Simulation summary

tetragonal MgZnTe2 in P-4m2, +2.4% [001] uniaxial strain by HSE06 => theoretical smallest direct gap 2.446 eV
trigonal AuAl3P4 in P3m1 by SG4 => theoretical band gap 0.00 eV
cubic NbCo2Zn in Fm-3m, -1.2% equibiaxial strain in (001) by r2SCAN+SOC => density of states within about 0.2 eV of the Fermi level 0.469 states/eV per atom, largest spin moment on one atom 0.770 μB, largest orbital moment on one atom, in size 0.013 μB
trigonal GaSnSb in P-3m1, -3% [1-100] uniaxial strain by PBEsol => lowest optical phonon at the zone centre (negative if imaginary) 28.30 cm⁻¹
hexagonal BaPdP in P63/mmc by r2SCAN => energy of formation -1.08 eV/atom
trigonal Mo2Zn in P-3m1 by HSE06 => bulk modulus 217 GPa
Cr2Mn in Cmcm by r2SCAN => longest distance from Mn to its first shell of neighbours 2.808 Å
monoclinic Sb3AlN3As in Pm by PBEsol => energy of formation 0.02 eV/atom
monoclinic Cu2ZnSnS2Se2 in C2 by HSE06 => theoretical smallest direct gap 0.978 eV, hole mass (harmonic mean over directions) 0.315 m_e
tetragonal ZrAuCd2 in P4/mmm, fixed ZrAuIn2 cell by r2SCAN => mean distance to the nearest neighbour 3.057 Å, mean distance from the Cd site to its 12 nearest neighbours 3.076 Å
tetragonal Ni2AuGa in P4/mmm, -2.4% equibiaxial strain in (001) by r2SCAN+rVV10 => density of states within about 0.2 eV of the Fermi level 0.416 states/eV per atom, mean Fermi velocity 2.108 10⁵ m/s, energy relative to the unstrained cell 9.637 meV/atom, mean in-plane stress, positive in tension -5.324 GPa
La6AsPSe4 in C2/m by PET-OMat-S (machine-learned potential) (remark: without LO-TO splitting) => top optical phonon 241 cm-1
orthorhombic InGa3Al2P6 in Pmm2 by PBEsol (remark: doubtful) => mean electron mass 0.31 m_e
trigonal HfZr2C3 in P3m1, -0.8% equibiaxial strain in (0001) by PBEsol => energy relative to the unstrained cell 1.394 meV/atom, mean in-plane stress, positive in tension -1.776 GPa
tetragonal SrC2, +2.4% equibiaxial strain in (110) by HSE06 => theoretical smallest direct gap 3.767 eV, energy relative to the unstrained cell 9.050 meV/atom, mean in-plane stress, positive in tension 3.006 GPa
W2VC2Si in Amm2 by HSE06 => theoretical band gap 0.00 eV